Computed values

* 2H-MoSe2 (P63/mmc), Ba on Mo's site: r²SCAN+rVV10 (remark: this charge state isn't settled) Bader charge on Ba for defect charge state q = 0 1.15 e, Bader charge on Ba for defect charge state q = -1 1.12 e, Bader charge on Ba for defect charge state q = -2 1.09 e, Bader charge on Ba for defect charge state q = -3 1.07 e
* ordered Hf0.5Zr0.5O2 (P21), Ba at the Zr position, an ordered alloy: r2SCAN (remark: this charge state isn't settled) Bader charge on Ba for defect charge state q = +4 1.58 e, Bader charge on Ba for defect charge state q = +3 1.59 e, Bader charge on Ba for defect charge state q = +2 1.57 e, Bader charge on Ba for defect charge state q = +1 1.57 e
* ordered inverse spinel Zn2SnO4 (P4122), Ba at the Sn position: r2SCAN Bader charge on Ba for defect charge state q = +3 1.59 e, Bader charge on Ba for defect charge state q = +1 1.55 e, Bader charge on Ba for defect charge state q = -1 1.53 e, Bader charge on Ba for defect charge state q = -2 1.47 e